DFT results

* CaPdN (space group P4/mmm): r²SCAN+rVV10, from the Fermi surface directionally averaged Drude plasma energy 2.31 eV
* KPt2Cu2Sb2 (space group R-3m): r²SCAN, from the Fermi surface directionally averaged Drude plasma energy 4.46 eV
* LuNbCo2Ge4 (space group Immm, orthorhombic): r²SCAN, from the Fermi surface directionally averaged Drude plasma energy 2.64 eV
* Pa14Ni8Cu42Al (space group P-6): r²SCAN, from the Fermi surface directionally averaged Drude plasma energy 0.97 eV
* RhGa3 (space group P42/mnm, tetragonal): r²SCAN+D4, from the Fermi surface directionally averaged Drude plasma energy 1.76 eV
* Mn2Pt4P (space group I4/mmm, tetragonal): r²SCAN, from the Fermi surface directionally averaged Drude plasma energy 3.89 eV
* PtTaTe5 (space group Cmcm, orthorhombic): r²SCAN+rVV10, from the Fermi surface directionally averaged Drude plasma energy 3.06 eV
* HfAuSn (space group P63mc, hexagonal): r²SCAN, from the Fermi surface directionally averaged Drude plasma energy 3.26 eV
* Ta3Ru4Rh2B6 (space group P1, triclinic): r²SCAN, from the Fermi surface directionally averaged Drude plasma energy 1.51 eV
* InTi4N3 (space group P63/mmc): r²SCAN, from the Fermi surface directionally averaged Drude plasma energy 1.43 eV
* Mg6Ni16P7 (space group Fm-3m): r²SCAN, from the Fermi surface directionally averaged Drude plasma energy 3.45 eV
* LaNiSnH2 (space group P63/mmc, hexagonal): r²SCAN+rVV10, from the Fermi surface directionally averaged Drude plasma energy 3.83 eV
* MgAuSb (space group F-43m): r²SCAN, from the Fermi surface directionally averaged Drude plasma energy 2.59 eV
* TaIr (space group I41/amd, tetragonal): r²SCAN, from the Fermi surface directionally averaged Drude plasma energy 5.14 eV
* TaNb2Pd2 (space group I4/mmm, tetragonal): r²SCAN, from the Fermi surface directionally averaged Drude plasma energy 5.11 eV
* Sc2Re2C3 (space group C2/m): r²SCAN+rVV10, from the Fermi surface directionally averaged Drude plasma energy 3.36 eV
* Nb3Co3Ni17P6 (space group R3m): r²SCAN, from the Fermi surface directionally averaged Drude plasma energy 1.33 eV
* Pr4Pt16B3 (space group Pmm2, orthorhombic): r²SCAN+rVV10, from the Fermi surface directionally averaged Drude plasma energy 3.11 eV
* ZrCoSn (space group P-62m): r²SCAN+rVV10, from the Fermi surface directionally averaged Drude plasma energy 1.79 eV
* Mg2Ni3Si (space group R-3m): r²SCAN, from the Fermi surface directionally averaged Drude plasma energy 3.75 eV
* LiCu2Si (space group Fm-3m): PBE, from the Fermi surface directionally averaged Drude plasma energy 7.58 eV
* Ni2Bi6I3 (space group Imm2, orthorhombic): r²SCAN+rVV10, from the Fermi surface directionally averaged Drude plasma energy 2.38 eV
* VMo2NiB3 (space group Cmcm, orthorhombic): r²SCAN+rVV10, from the Fermi surface directionally averaged Drude plasma energy 2.27 eV
* PdHf2Se6 (space group C2/m, monoclinic): r²SCAN+rVV10, from the Fermi surface directionally averaged Drude plasma energy 2.29 eV
* SrNi3Ge2 (space group P63/mmc, hexagonal): a sum over the Fermi surface (r²SCAN on LDA's structure, without spin-orbit coupling) directionally averaged Drude plasma energy 4.98 eV, ωp,min over all directions 1.28 eV, largest principal value of the plasma frequency tensor 6.04 eV, root mean square Fermi velocity 6.02 10⁵ m/s, ρλ product 13.0 10⁻¹⁶ Ω m², ρ × λ (best axis) 9.0 10⁻¹⁶ Ω m²
* CaTl5O2 (space group R-3m, rhombohedral): r²SCAN, from the Fermi surface directionally averaged Drude plasma energy 4.86 eV
* PaSc3Cd4 (space group Im-3m, cubic): r²SCAN, from the Fermi surface directionally averaged Drude plasma energy 2.99 eV
* SrSn2 (space group Cmcm, orthorhombic): r²SCAN+rVV10, from the Fermi surface directionally averaged Drude plasma energy 5.29 eV
* VMnGe (space group F-43m, cubic): r²SCAN, from the Fermi surface directionally averaged Drude plasma energy 4.12 eV
* BaNi2Ge2 (space group Pnma, orthorhombic): r²SCAN, from the Fermi surface directionally averaged Drude plasma energy 2.38 eV
* Ru2VGa (space group I4/mmm, tetragonal): r²SCAN, from the Fermi surface directionally averaged Drude plasma energy 1.15 eV
* Nb2CCl2 (space group P-3m1): r²SCAN+rVV10, from the Fermi surface directionally averaged Drude plasma energy 3.38 eV